Calculated properties

Within RPBE//rev-vdW-DF2, the reaction Ru(cymene)(tmm)(g) + 2 CH3OH(g) → Ru(s) + 7 C2H4(g) + 2 CO(g) (cymene: p-cymene, tmm: trimethylenemethane) (remark: this method missed its lab check, putting depositions too far uphill) is found to have an electronic reaction energy ΔEr of 3.45 eV, a ΔG at 200 °C with each gas at 1 bar of -1.84 eV, a ΔG at 300 °C with each gas at 1 bar of -2.82 eV and a ΔG at 400 °C with each gas at 1 bar of -3.78 eV.